Computed values

r2SCAN predicts that CuAl2-type iron distannide(101) (film thickness 4.1 Å) (remark: not the ground state) has a net spin moment of 0.81 μ_B/atom. PBEsol predicts that the (10$\bar{1}$0) face of RhB (rhodium monoboride) (space group P6$_3$/mmc, No. 194) (film thickness 5.8 Å) has an average nearest-neighbor distance of 2.049 Å, a vertical distance between the film's topmost and bottommost nuclei of 4.702 Å and a minimum interatomic distance of 1.930 Å. r2SCAN gives a K-on-Ba substitution (K$_\text{Ba}$) in cubic barium chloride (doped with 12.5% potassium) (remark: doubtful: the moment doesn't fit the electron count, so bands are partly filled on this k-mesh) a computed widest gap in the density of states around E$_F$ of 6.023 eV and a computed HOMO-LUMO gap of 0.000 eV. PET-MAD-S 1.6 (machine-learned potential) gives TaWGe$_2$Si$_2$ (space group Amm2, No. 38) an E$_{form}$ of -0.13 eV per atom. PBEsol gives neutral antisite Al on the Sc sublattice (Al$_\text{Sc}$) (site 2 of 2) in Sc$_2$GaAlO$_6$ (space group R3, No. 146) (40-site supercell, all Δμ = 0 relative to the elemental phases) a ΔE$_f$ of 1.52 eV. PBE gives CoNiSi(010) (space group Pnma, No. 62) (film thickness 7.3 Å) an E$_{vac}$ − E$_F$ of 4.85 eV. HSE06@PBE gives InAlP$_2$(010) (space group Pmc2$_1$, No. 26) (film thickness 6.9 Å) (remark: doubtful: the step to a band edge, which was taken from another method's bands, may not hold here) an EA of 3.58 eV. r2SCAN gives TiGe$_2$O$_6$ (space group C222, No. 21) an average distance between Ge and its 4 nearest neighbours of 1.737 Å.